Q: What does BEEF-vdW on rescaled rev-vdW-DF2 geometries give for a single Cu dopant replacing a host atom 4.3 Å under the Rh(111) surface (remark: the same calculation in rev-vdW-DF2 missed its lab check on pure metals)?
A: The formation energy of substitutional Cu on the Rh site (referenced to the elemental solids) is 0.46 eV.

Q: What does rev-vdW-DF2 give for a single P dopant replacing a host atom 1.2 Å under the Cu(110) surface (structural relaxation displaces phosphorus from the site) (remark: this method missed its lab check on pure metals)?
A: The substitution energy of P for Cu (P referenced to gas-phase PH3 minus 3/2 H2, Cu to solid Cu) is -0.53 eV and the E_segr from a like site at 3.7 Å depth to this site (negative if exothermic) is -0.41 eV.

Q: What does RPBE on rescaled rev-vdW-DF2 geometries give for Sn_Co in CoSi2(110) (Co/Si-terminated, site depth 3.8 Å) (remark: the same calculation in rev-vdW-DF2 missed its lab check on pure metals)?
A: The substitution energy (Sn taken from solid α-Sn, Co returned to ferromagnetic solid Co) is 3.78 eV.

Q: What does RPBE on rescaled rev-vdW-DF2 geometries give for Si-terminated tetragonal WSi2(112) with Ag substituted for one first-layer Si atom (remark: the same calculation in rev-vdW-DF2 missed its lab check on pure metals)?
A: The formation energy of substitutional Ag on the Si site (referenced to the elemental solids) is 0.41 eV and the E_segr from a like site at 4.4 Å depth to this site (negative if exothermic) is -2.59 eV.

Q: What does PBEsol on r2SCAN geometries give for V substituted at the Ta position in non-crystalline Ru50Ta50 (unweighted average over sites) (remark: not checked against measurements; a learned potential made the glass; only 2 sites gave a value)?
A: The substitution energy with bulk V and bulk Ta as reference states is 0.34 eV.

Q: What does rev-vdW-DF2 give for the CoSi(100) slab with one Ni atom substituted at the Si site 3.0 Å below its Co/Si-terminated surface (remark: this method missed its lab check on pure metals; the clean slab may be magnetic)?
A: The substitution energy relative to bulk Si and ferromagnetic bulk Ni is 1.58 eV.

Task: estimate the RPBE on rescaled rev-vdW-DF2 geometries result for the Si-terminated ZrSi2(021) surface with one Si atom at 5.6 Å depth replaced by Al (axes c < a < b) (remark: the same calculation in rev-vdW-DF2 missed its lab check on pure metals).
Answer: formation energy of substitutional Al on the Si site (referenced to the elemental solids) 0.51 eV

Q: What does r2SCAN+rVV10 on rescaled rev-vdW-DF2 geometries give for one nickel atom incorporated on the titanium sublattice of C54-type TiSi2 at 1.0 Å below the silicon-terminated (111) face (c > b > a cell setting) (remark: the same calculation in rev-vdW-DF2 missed its lab check on pure metals; the clean surface is partly reconstructed)?
A: The substitution energy relative to bulk Ti and ferromagnetic bulk Ni is 0.95 eV and the E_segr from a like site at 4.7 Å depth to this site (negative if exothermic) is -1.28 eV.

Task: estimate the BEEF-vdW on rescaled rev-vdW-DF2 geometries result for Si in place of one Ru atom 0.2 Å below the Ru/Si-terminated CsCl-type RuSi(110) surface (remark: the same calculation in rev-vdW-DF2 missed its lab check on pure metals).
Answer: formation energy of substitutional Si on the Ru site (referenced to the elemental solids) 1.85 eV and E_segr from a like site at 4.2 Å depth to this site (negative if exothermic) -1.62 eV

Q: What does r2SCAN+rVV10 on rescaled rev-vdW-DF2 geometries give for the Si-terminated IrSi(011) surface with one Si atom at 1.5 Å depth replaced by P (indices refer to a cell with b < a < c) (remark: the same calculation in rev-vdW-DF2 missed its lab check on pure metals)?
A: The substitution energy of P for Si (P referenced to gas-phase PH3 minus 3/2 H2, Si to solid Si) is 0.05 eV and the E_segr from a like site at 4.5 Å depth to this site (negative if exothermic) is -0.12 eV.

Task: estimate the BEEF-vdW on rescaled rev-vdW-DF2 geometries result for Mn in place of one Ir atom 0.7 Å below the stepped Ir(211) surface (remark: the same calculation in rev-vdW-DF2 missed its lab check on pure metals).
Answer: E_f(Mn_Ir) referenced to a free Mn atom and solid Ir -4.12 eV and E_segr from a like site at 4.6 Å depth to this site (negative if exothermic) -0.22 eV

Task: estimate the BEEF-vdW on rescaled rev-vdW-DF2 geometries result for a single Ru dopant replacing a host atom 4.4 Å under the Mo(110) surface (remark: the same calculation in rev-vdW-DF2 missed its lab check on pure metals).
Answer: formation energy of substitutional Ru on the Mo site (referenced to the elemental solids) 0.58 eV

Q: What does RPBE on r2SCAN geometries give for Cu substituted at the Ru position in non-crystalline Ru50Ta50 (unweighted average over sites) (remark: not checked against measurements; a learned potential made the glass; only 2 sites gave a value)?
A: The substitution energy with bulk Cu and bulk Ru as reference states is 0.40 eV.

Q: What does r2SCAN+rVV10 on rescaled rev-vdW-DF2 geometries give for Cu replacing one Si atom at a depth of 3.1 Å in Ni-terminated δ-Ni2Si(100) (indices refer to a cell with b < a < c) (remark: the same calculation in rev-vdW-DF2 missed its lab check on pure metals; the clean slab may be magnetic)?
A: The formation energy of substitutional Cu on the Si site (referenced to the elemental solids) is 2.02 eV.

Q: What does BEEF-vdW on rescaled rev-vdW-DF2 geometries give for Sc_Al antisite 4.9 Å below the Al/Sc-terminated Al3Sc(111) surface (remark: the same calculation in rev-vdW-DF2 missed its lab check on pure metals)?
A: The formation energy of substitutional Sc on the Al site (referenced to the elemental solids) is 0.78 eV.

Task: estimate the BEEF-vdW on rescaled rev-vdW-DF2 geometries result for a single Ge-for-Ti substitution 1.3 Å under the terminating Al plane of Al3Ti(110) (structural relaxation displaces germanium from the site) (remark: the same calculation in rev-vdW-DF2 missed its lab check on pure metals).
Answer: formation energy of substitutional Ge on the Ti site (referenced to the elemental solids) 2.03 eV and E_segr from a like site at 4.0 Å depth to this site (negative if exothermic) -0.11 eV

Q: What does RPBE on rescaled rev-vdW-DF2 geometries give for the RhAl(110) slab with one Sb atom substituted at the Rh site 4.3 Å below its Al/Rh-terminated surface (remark: the same calculation in rev-vdW-DF2 missed its lab check on pure metals)?
A: The substitution energy of Sb for Rh (Sb referenced to gas-phase SbH3 minus 3/2 H2, Rh to solid Rh) is 3.89 eV.

Task: estimate the BEEF-vdW on rescaled rev-vdW-DF2 geometries result for one N atom in W(100) (substitutional site, top surface layer) (structural relaxation displaces nitrogen from the site) (remark: the same calculation in rev-vdW-DF2 missed its lab check on pure metals; metastable, as the impurity lies over 1 eV lower away from the site).
Answer: substitution energy of N for W (N referenced to gas-phase NH3 minus 3/2 H2, W to solid W) -0.11 eV and E_segr from a like site at 4.6 Å depth to this site (negative if exothermic) -3.34 eV

Q: What does RPBE on rescaled rev-vdW-DF2 geometries give for Sb-substituted tetragonal MoSi2(112) (Si-terminated, one Si → Sb, site depth 2.5 Å) (remark: the same calculation in rev-vdW-DF2 missed its lab check on pure metals)?
A: The substitution energy of Sb for Si (Sb referenced to gas-phase SbH3 minus 3/2 H2, Si to solid Si) is 1.11 eV and the E_segr from a like site at 4.4 Å depth to this site (negative if exothermic) is 0.28 eV.

Q: What does BEEF-vdW on rescaled rev-vdW-DF2 geometries give for Al in place of one Si atom 3.1 Å below the Si-terminated PtSi(011) surface (axes b < a < c) (remark: the same calculation in rev-vdW-DF2 missed its lab check on pure metals)?
A: The formation energy of substitutional Al on the Si site (referenced to the elemental solids) is -0.90 eV and the E_segr from a like site at 5.1 Å depth to this site (negative if exothermic) is -0.07 eV.

Task: estimate the r2SCAN+rVV10 on rescaled rev-vdW-DF2 geometries result for a single Al-for-Si substitution 2.1 Å under the terminating Sc plane of ScSi(010) (axes c < a < b) (remark: the same calculation in rev-vdW-DF2 missed its lab check on pure metals; run without spin, though it may be magnetic).
Answer: formation energy of substitutional Al on the Si site (referenced to the elemental solids) 0.80 eV

Task: estimate the RPBE on rescaled rev-vdW-DF2 geometries result for a single Si dopant replacing a host atom 2.4 Å under the Al(111) surface (remark: the same calculation in rev-vdW-DF2 missed its lab check on pure metals).
Answer: formation energy of substitutional Si on the Al site (referenced to the elemental solids) 0.44 eV and E_segr from a like site at 4.7 Å depth to this site (negative if exothermic) -0.05 eV

Q: What does rev-vdW-DF2 give for a single Ga-for-Ta substitution 4.2 Å under the terminating Si plane of TaSi2(10-12) (remark: this method missed its lab check on pure metals)?
A: The substitution energy of Ga for Ta (Ga referenced to gas-phase GaH3 minus 3/2 H2, Ta to solid Ta) is 2.39 eV.

Q: What does r2SCAN+rVV10 on rescaled rev-vdW-DF2 geometries give for the NiSi(010) slab with one Al atom substituted at the Si site 3.3 Å below its Ni/Si-terminated surface (indices refer to a cell with b < a < c) (remark: the same calculation in rev-vdW-DF2 missed its lab check on pure metals; run without spin, though it may be magnetic)?
A: The formation energy of substitutional Al on the Si site (referenced to the elemental solids) is -0.07 eV and the E_segr from a like site at 5.0 Å depth to this site (negative if exothermic) is -0.08 eV.

Q: What does RPBE on r2SCAN geometries give for Si substituted at the Ru position in non-crystalline Ru37Ta37N26 (unweighted average over sites) (remark: not checked against measurements; a learned potential made the glass; only 2 sites gave a value)?
A: The substitution energy with bulk Si and bulk Ru as reference states is -0.38 eV.

Q: What does rev-vdW-DF2 give for In_Al in CoAl(110) (Al/Co-terminated, site depth 2.1 Å) (remark: this method missed its lab check on pure metals; run without spin, though it may be magnetic)?
A: The substitution energy of In for Al (In referenced to gas-phase InH3 minus 3/2 H2, Al to solid Al) is 0.02 eV and the E_segr from a like site at 4.1 Å depth to this site (negative if exothermic) is -0.05 eV.

Q: What does RPBE on rescaled rev-vdW-DF2 geometries give for F_Si in TiSi(210) (Si/Ti-terminated, site depth 0.7 Å) (axes b < c < a, F relaxes off the site) (remark: the same calculation in rev-vdW-DF2 missed its lab check on pure metals)?
A: The formation energy of substitutional F on the Si site relative to HF(g) − 1/2 H2(g) and Si(s) is 0.73 eV and the E_segr from a like site at 5.0 Å depth to this site (negative if exothermic) is -1.04 eV.

Q: What does BEEF-vdW on rescaled rev-vdW-DF2 geometries give for a single Zn dopant replacing a host atom 1.9 Å under the Pd(100) surface (remark: the same calculation in rev-vdW-DF2 missed its lab check on pure metals)?
A: The formation energy of substitutional Zn on the Pd site (referenced to the elemental solids) is -1.54 eV and the E_segr from a like site at 3.9 Å depth to this site (negative if exothermic) is -0.04 eV.

Task: estimate the RPBE on rescaled rev-vdW-DF2 geometries result for Mg in place of one Ti atom 4.2 Å below the Al-terminated γ-TiAl(110) surface (indices of the four-atom cell) (remark: the same calculation in rev-vdW-DF2 missed its lab check on pure metals).
Answer: formation energy of substitutional Mg on the Ti site (referenced to the elemental solids) 0.81 eV

Task: estimate the PBEsol on r2SCAN geometries result for Au substituted at the Ta position in non-crystalline Cu50Ta50 (unweighted average over sites) (remark: not checked against measurements; a learned potential made the glass; only 2 sites gave a value).
Answer: substitution energy with bulk Au and bulk Ta as reference states -0.03 eV

Task: estimate the BEEF-vdW on rescaled rev-vdW-DF2 geometries result for a single Si-for-Ru substitution 4.3 Å under the terminating Al plane of RuAl(100) (remark: the same calculation in rev-vdW-DF2 missed its lab check on pure metals).
Answer: formation energy of substitutional Si on the Ru site (referenced to the elemental solids) 0.75 eV

Q: What does RPBE on r2SCAN geometries give for Mg substituted at the Ru position in non-crystalline Ru50Ta50 (unweighted average over sites) (remark: not checked against measurements; a learned potential made the glass; only 2 sites gave a value)?
A: The substitution energy with bulk Mg and bulk Ru as reference states is 0.99 eV.